Simulation summary

aqueous conversion of [Ni(H2O)6]³⁺ (octahedral, doublet) to [Ni(H2O)6]³⁺ (octahedral, quartet) by LC-ωPBE-D3(BJ)/SMD//B3LYP-D4 with no outer waters (remark: not checked against measurements) -> standard Gibbs energy change at 25 °C 42.4 kJ/mol
neutral Na atom interacting with a neutral Sr atom in vacuum, lowest electronic state found, head-on collision, by centre-of-mass energy by scalar-relativistic MP2 (remark: not checked against measurements) -> distance of closest approach (at 1 eV) 2.692 Å, distance of closest approach (at 3 eV) 2.180 Å, distance of closest approach (at 10 eV) 1.653 Å, distance of closest approach (at 30 eV) 1.306 Å, distance of closest approach (at 100 eV) 0.953 Å, distance of closest approach (at 300 eV) 0.700 Å
methylated amorphous SiO2 (a model of SiOCH), with 2.8 Si-CH3 and 1.4 OH per nm², RuO4 adsorbed on a full inhibitor layer of HCOOH (bound by HCOOH + OH* → CHO2* + H2O; 1.4 per nm²), less one molecule per cell,, 1.45 nm² cell by transition-state theory on rev-vdW-DF2//r2SCAN+rVV10 (remark: not checked against measurements; one patch of a glass that a learned potential made; the slab may have a lower form; with estimated vibrations) -> Arrhenius activation energy of molecular desorption (250 °C) 0.32 eV, log10 of the rate constant of molecular desorption in s⁻¹ (150 °C) 11.6, log10 of the rate constant of molecular desorption in s⁻¹ (250 °C) 12.4, log10 of the rate constant of molecular desorption in s⁻¹ (350 °C) 12.8
aqueous-phase reaction between H$_2$O and Si(OH)$_3$(OHfF$_3$) forming Si(OH)$_4$ and HfF$_3$(OH), undissociated molecules at 1 mol/L in pure water, no explicit solvent by LC-ωPBE-D3(BJ)/SMD//B3LYP-D4 (remark: checked against only a few measurements) -> Gibbs energy of reaction at 25 °C 6.4 kJ/mol
Si$_2$Ti (Fddd, No. 70), zinc diffusion via vacancies, on Si's site, paired with a vacancy of Si, axes a < b < c by RPBE on r2SCAN geometries (remark: the same calculation in r2SCAN missed its lab check) -> activation energy of diffusion at a fixed vacancy concentration 0.64 eV
a-Al$_2$O$_3$ (7.2 OH/nm²), C atom (bonded to 2 O and C) of intact adsorbed acetic acid, coverage 0.90 per nm² by r2SCAN ΔSCF on r2SCAN+rVV10 geometries (remark: not checked against measurements; one small patch, and a learned potential made the glass; the surface is metastable, as it has a lower form; less sure, as electrons probably drifted into a level that the hole pulls down) -> core-level C 1s binding-energy shift (relative to C bonded to 2 O and C in gaseous AcOH) -0.09 eV, final-state (screening) part of the C 1s shift (relative to C bonded to 2 O and C in gaseous AcOH) -1.31 eV
bare m-HfO$_2$(001) surface, etch step NF3(g) → F (on 2 Hf) + NF2 (on 1 Hf) (NF3 breaking its N-F bond), 1.06 nm² cell by r2SCAN+rVV10 (remark: not checked against measurements; the surface is metastable, as it has a lower form) -> activation barrier (from the adsorbed state) 0.11 eV, transition-state energy (relative to the separated reactants) -0.41 eV, reverse barrier 1.05 eV, overall barrier (largest rise from any state to a later one) 0.11 eV
the reaction SiI3N(C(CH3)(NCH(CH3)2))(CH(CH3)2)* → iPr-amd* + SiI3* on Ni/Si-terminated NiSi(111), iPr-amd: N,N'-diisopropylacetamidinate by optB88-vdW//rev-vdW-DF2 (remark: the same calculation in rev-vdW-DF2 missed its lab check; only an estimate, as no saddle converged; the top lies below the separated reactants or products) -> energy of the transition state relative to the gas-phase reactant -0.97 eV
an isolated pair of neutral Si and Sn atoms, lowest electronic state found, relative to the separate atoms by scalar-relativistic ωB97M-V (remark: not checked against measurements) -> interaction energy (1.3 Å apart) 30.98 eV, interaction energy (1.4 Å apart) 20.33 eV, interaction energy (1.5 Å apart) 12.99 eV, interaction energy (1.6 Å apart) 7.899 eV, interaction energy (1.8 Å apart) 2.005 eV, interaction energy (2 Å apart) -0.801 eV
surface reaction Mo(NH$_2$)I$_4$(ads) → Mo(HI)(NH)I$_3$(ads) on Mo/N-terminated β-Mo$_2$N(001) by harmonic transition-state theory on RPBE//rev-vdW-DF2 (remark: only an estimate, as no saddle converged) -> log10 of the forward rate constant in s⁻¹ (200 °C) -0.1, log10 of the forward rate constant in s⁻¹ (300 °C) 2.5, log10 of the forward rate constant in s⁻¹ (400 °C) 4.4
the reaction SiHCl3* → SiHCl2* + Cl* on Mo(321) by RPBE//rev-vdW-DF2 (remark: not checked against measurements) -> reaction energy (each species adsorbed separately) -3.29 eV
reaction HCOOH* + Cl* → HCOO* + HCl* on the W(110) surface by RPBE//rev-vdW-DF2 (remark: a lower path, on which other bonds change too, may exist) -> activation barrier from the separately adsorbed reactants 1.35 eV